First-principles data

optB86b-vdW on r2SCAN geometries predicts that dissolved Sb in Ni2Si in Pnma (rich limits set by the pure elements or spontaneous vacancies, ignoring other compounds) (remark: the same calculation in r2SCAN missed its lab check; this route is in doubt) has an equilibrium activation energy of diffusion by Ni vacancies, from its most stable site (Ni-rich) of 5.68 eV and an equilibrium activation energy of diffusion by Ni vacancies, from its most stable site (Si-rich) of 2.46 eV.
optB86b-vdW on r2SCAN geometries predicts that dissolved Cr in Ni2Al3 in P-3m1 (rich limits set by the pure elements or spontaneous vacancies, ignoring other compounds) (remark: the same calculation in r2SCAN missed its lab check; this route is in doubt) has an equilibrium activation energy of diffusion by Ni vacancies, from its most stable site (Ni-rich) of 5.46 eV, an equilibrium activation energy of diffusion by Al vacancies, from its most stable site (Ni-rich) of 2.48 eV, an equilibrium activation energy of diffusion by Ni vacancies, from its most stable site (Al-rich) of 2.43 eV and an equilibrium activation energy of diffusion by Al vacancies, from its most stable site (Al-rich) of 4.60 eV.
RPBE on r2SCAN geometries gives zirconium impurity atoms dissolved in Ni₃Si in Pm3̄m (chemical potentials bounded by the elemental phases or spontaneous vacancy formation, competing compounds not considered) (remark: the same calculation in r2SCAN missed its lab check) an equilibrium activation energy of diffusion by Ni vacancies, from its most stable site (Ni-rich) of 3.75 eV and an equilibrium activation energy of diffusion by Ni vacancies, from its most stable site (Si-rich) of 1.36 eV.
PBEsol on r2SCAN geometries predicts that chromium impurity atoms dissolved in AlNi in Pm3̄m (chemical potentials bounded by the elemental phases or spontaneous vacancy formation, competing compounds not considered) (remark: the same calculation in r2SCAN missed its lab check; this route is in doubt) has an equilibrium activation energy of diffusion by Ni vacancies, from its most stable site (Ni-rich) of 5.08 eV and an equilibrium activation energy of diffusion by Ni vacancies, from its most stable site (Al-rich) of 2.63 eV.